Calculated properties

We ran HSE on YBiV2O8 in I-4m2 and found that its bulk modulus B0 is 130 GPa.
We ran r²SCAN on a V(Bi)^0 center (site 1 of 2) in Bi2InFeO6 in No. 146 (30 atoms per supercell) and found that its mean outward displacement of first-shell atoms from the defect site is 0.237 angstrom and its maximum change in position of a host atom is 0.297 angstrom.
When the KNa4I5(110) surface in No. 139 (9.8-Å-thick slab) is calculated with HSE, the calculated electronic band gap is 4.7 eV.
We ran GGA-PBEsol on a V(Al)^0 center (next to 3 Ni and 3 Pd) in Zr2Pd3NiAl2 in No. 156 (32-atom cell, chemical potentials of the pure elements) and found that its defect formation enthalpy ΔHf is 3.0 eV.
We ran GGA-PBEsol on the BaLaCuS3(010) surface in No. 11 (4.1-Å-thick slab) and found that its γ_surf is 0.6 J m-2.
We ran r²SCAN on the Hf2Sb(001) surface in No. 139 (4.7-Å-thick slab) and found that its E_vac − EF is 3.5 eV.
When a (100) film of LaNi2SnP (about 11 Å thick (on the ordered crystal's own axes), with Y for the outermost La) is calculated with r²SCAN, the E_vac − EF is 4.2 eV.
When a Te(Br) center (next to 5 Cs and 1 Rb) in Cs3RbBr4 in No. 65 (substituted fraction x = 1/16) is calculated with GGA-PBEsol, the total spin moment per cell is 1 μ_B.
We ran GGA-PBEsol on CoCu3 in No. 12 and found that its bulk modulus B0 is 182 GPa.
When YMnC2 in No. 194 is calculated with r²SCAN, the electronic density of states near the Fermi level (within about 0.4 eV) is 0.339 states/eV per atom, the spin polarisation in the vicinity of the Fermi level is 19.97 % and the maximum local spin moment is 2.728 μ_B.
When La3Au2Si4 in No. 12 is calculated with BEEF-vdW (remark: doubtful: it includes the strain energy of another functional's geometry), the ΔHf is -0.8 eV atom⁻¹.
We ran r²SCAN on a Zn(Cu) center in LaCuCdAs2 in No. 156 (substituted fraction x = 1/6) and found that its unit-cell parameter a is 4.283 angstrom, its c-axis lattice parameter is 7.354 angstrom, its ⟨dNN⟩ (dopant site, 3-fold coordination) is 2.600 angstrom and its volume change per atom is 0.464 %.
When a H(i)^0 center in PdPtSb2 in No. 164 (36-atom cell, chemical potentials of the pure elements) is calculated with GGA-PBEsol, the defect formation enthalpy ΔHf is 0.9 eV.
When the TaNbN2(10-10) surface in No. 189 (14.6-Å-thick slab) is calculated with HSE12 (remark: doubtful: it includes the strain energy of another functional's geometry), the γ_surf is 3.6 J m-2.
When the cotunnite HfO2(010) surface in No. 62 (6.6-Å-thick slab) is calculated with HSE, the average nearest-neighbor distance is 2.084 angstrom, the film thickness (nucleus to nucleus) is 7.161 angstrom and the shortest interatomic contact is 2.084 angstrom.
We ran GGA-PBEsol on a neutral Cu vacancy in Na2CuAs in Cmcm (32-atom cell) and found that its calculated HOMO-LUMO energy gap ΔEHL is 0.000 eV.
When a V(O)^0 center in IrO2 in No. 136 (24 atoms per supercell) is calculated with GGA-PBEsol, the electronic density of states near the Fermi level (within about 0.4 eV) is 0.479 states/eV per atom.
We ran GGA-PBEsol on the Co2Ni2Cu(10-10) surface in No. 164 (6.4-Å-thick slab) and found that its γ_surf is 2.9 J m-2.
We ran r²SCAN on SrScCuSeTe2 in No. 63 and found that its average electron effective mass is 0.54 m_0.
We ran GGA-PBEsol on the Y6Rh5Cu(010) surface in No. 65 (14.3-Å-thick slab) and found that its electronic density of states near the Fermi level (within about 0.2 eV) is 0.590 states/eV per atom.
We ran GGA-PBEsol on a Hg(i)^0 center in CdHg4Zn3Te8 in No. 35 (32 atoms per supercell) (remark: doubtful) and found that its total spin moment per cell is 0.184 μ_B and its maximum local spin moment is 0.046 μ_B.
When Ag2SnS2Te in No. 36 is calculated with r²SCAN, the average electron effective mass is 0.09 m_0.
When a Hf(Zr)^0 center (site 1 of 5) in HfZr5NbN7 in No. 160 (42-atom cell, chemical potentials of the pure elements) is calculated with GGA-PBEsol, the defect formation enthalpy ΔHf is 0.1 eV.
We ran r2SCAN+D3(BJ)-ATM on Ti2Ag in I4/mmm and found that its electronic density of states near the Fermi level (within about 0.4 eV) is 0.724 states/eV per atom.
When CsMg4As3 in No. 123 is calculated with r²SCAN, the unit-cell parameter a is 4.470 angstrom and the c-axis lattice parameter is 10.82 angstrom.
We ran r²SCAN on the LaHf2Ir2(100) surface in No. 139 (8.9-Å-thick slab) and found that its average nearest-neighbor distance is 2.681 angstrom, its film thickness (nucleus to nucleus) is 6.731 angstrom and its shortest interatomic contact is 2.504 angstrom.
We ran HISS+SOC on the MgCdZn3Te5(010) surface in No. 8 (4.4-Å-thick slab) and found that its calculated minimum direct energy gap is 3.362 eV.
We ran r²SCAN on a two-dimensional crystal of PtSSe in No. 12 (2L) and found that its E_vac − E_VBM is 5.6 eV.
When a neutral O vacancy (site 2 of 8) in MgZn7O8 in R3m (48-atom cell, from the pure elements) is calculated with BEEF-vdW (remark: doubtful: it includes the strain energy of another functional's geometry), the defect formation enthalpy ΔHf is 3.5 eV.
When a C(N) center (next to 4 In) in In4GaAlN6 in No. 146 (substituted fraction x = 1/12) is calculated with r2SCAN+rVV10, the energy of substitution is 3.7 eV.
We ran HSE12s on the (110) surface of Ag9Cu in Pmmm (6.9 Å film) (remark: doubtful) and found that its E_vac − EF is 4.4 eV.
We ran BLYP on the SrZn2InGa(100) surface in No. 44 (8.7-Å-thick slab) and found that its E_vac − EF is 2.6 eV.